BaWN3 (C2/m) by PET-OMat-S (machine-learned potential) => formation energy -0.69 eV/atom
Ba2SnSe2S2 (P2_1/m) by SevenNet-l3i5 (machine-learned potential) => formation energy -1.40 eV/atom
CaInCuS3 (Cmcm) by r2SCAN => formation energy -1.12 eV/atom
Ca3MgZn2N2As2 (Pm) by HSE06 (remark: doubtful: it includes the strain energy of another functional's geometry) => formation energy -0.80 eV/atom